First-principles data

crystal, space group, functional, ε′(633 nm), imaginary relative permittivity (2nk) at 633 nm
GaZnAg4, "Pmm2, orthorhombic", DFT-r2SCAN, -18, 15
Ga5NiY, "P4/mmm, tetragonal", DFT-r2SCAN, 1.5, 28
In2AuCa, "Cmcm, orthorhombic", DFT-r2SCAN, -2.0, 22
NiCoSi4, "R-3m, rhombohedral", DFT-r2SCAN, 6.7, 6.9
Zr4PN2, "Cmcm, orthorhombic", DFT-r2SCAN, -0.50, 21
AlYGe, "P-6m2, hexagonal", DFT-r2SCAN, -2.2, 31
Ga3Zn4CuBa2, "P-4m2, tetragonal", DFT-r2SCAN, -5.4, 18
Cu3Ba3Si2, "R-3m, rhombohedral", DFT-r2SCAN, 3.6, 13
Sn3SeS2, "Immm, orthorhombic", r2SCAN+rVV10, 19, 32
Au2ScSr, "P4/mmm, tetragonal", DFT-r2SCAN, -2.3, 8.4
ZnPtRhNb, "I-4m2, tetragonal", DFT-r2SCAN, 13, 23
ScBiSbO6, "P-31c, trigonal", DFT-r2SCAN, 4.9, 1.9